compound	space group	case	theory	formation energy [eV]
Al5Co2PtRu2	P4mm, tetragonal	neutral Al vacancy (site 1 of 5), 40-atom host supercell, chemical potentials taken from the elemental phases	PET-OMat-S (machine-learned potential)	2.5
Mo6PtAl	P-4m2	neutral Mo-on-Pt antisite, 32-atom cell, from the pure elements	DFT (r2SCAN)	0.8